| crystal | space group | system | functional | remark | result | measured |
|---|---|---|---|---|---|---|
| (010) C₆H₁₂ClCuNO₅ surface | Cc, #9 | terminated by H over Cl, O, CuCH₂, H, OH, N, O, C, C and C₂H₂, from the bulk band edges | HSE06 hybrid DFT | - | EA 4.08 eV | - |
| (211) filled skutterudite Co₄SnSb₁₂ surface | - | terminated by a half-occupied layer of Sb over Sb | r2SCAN meta-GGA | - | vacuum work function 4.58 eV | - |
| FeNi | C2/m | (001) surface, ending in Ni over Fe | r2SCAN meta-GGA | - | vertical relaxation of surface nickel (negative towards the centre of the slab) -0.09 Å | - |
| (010) Al2 Ni1 Sc1 surface | Cmcm, #63 | terminated by Sc over 2 Al | r2SCAN meta-GGA | - | vertical relaxation of surface scandium (negative towards the centre of the slab) -0.20 Å | - |
| (110) I2 Te2 Th1 surface | C2/m, #12 | terminated by I over Te, from the bulk band edges | HSE06 hybrid DFT | - | ionization potential (IP) 6.30 eV | - |
| CsTmZnSe3 | Cmcm | Tm on Zn's site | HSE06 hybrid DFT | further charges may be stable; 4f levels left out | transition level ε(1+/0) measured from the VBM 2.62 eV; transition level ε(1+/0) measured down from the CBM 0.45 eV | - |
| (101) Ca1 Mg1 Sr2 surface | P4mm, #99 | terminated by a half-occupied layer of Ca over Sr | r2SCAN meta-GGA | - | vacuum work function 2.70 eV | - |
| Cr1 O10 Ti1 V2 | P4̄m2, #115 | - | HSE06 hybrid DFT | - | theoretical monolayer band gap 2.74 eV | - |
| fcc Al | - | diffusion of aluminum-site germanium via aluminum vacancies | r2SCAN meta-GGA | - | three-dimensional migration energy 0.81 eV; max. E_TS over solute jumps 0.47 eV; activation energy for diffusion 1.45 eV; vacancy formation energy (E_vf) 0.79 eV; binding energy between a solute atom and a vacancy (positive if favourable) 0.15 eV | Al (phase not stated): activation energy of diffusion = 28.98 kcal/mol (single crystal, for Ge, 674 to 926 K, radioactive tracer) |
| ZrSiO4 | I41/amd | N on O's site next to Y on Zr's site | PBE0 | - | pair binding energy (N(O)¹⁺ + Y(Zr)¹⁻ → (N(O)-Y(Zr))⁰, energy released on pairing) 0.36 eV; pair binding energy (N(O)⁰ + Y(Zr)¹⁻ → (N(O)-Y(Zr))¹⁻, energy released on pairing) -0.18 eV; pair binding energy (N(O)¹⁻ + Y(Zr)¹⁻ → (N(O)-Y(Zr))²⁻, energy released on pairing) -0.67 eV | - |
| perovskite CaHfS₃ | - | calcium antisite on the hafnium site (Ca(Hf)) | r²SCAN with HSE06 band edges | further charges may be stable | number of unpaired electrons (q = 0) 0.00; number of unpaired electrons (q = -1) 1; number of unpaired electrons (q = -2) 0.00 | - |
| cubic Sc₂O₃ | Ia3̄, #206 | vacancy–magnesium complex (V(Sc)–Mg(Sc)) | HSE06 hybrid DFT | Mg_Sc–v_Sc(+2) can rearrange into a lower defect; the host may rearrange around Mg_Sc–v_Sc(+2); the host may rearrange around v_Sc(+2); a lower state of v_Sc(+2) may be missing | pair binding energy (Mg(Sc)⁰ + V(Sc)²⁺ → (Mg(Sc)-V(Sc))²⁺, energy released on pairing) 0.65 eV | - |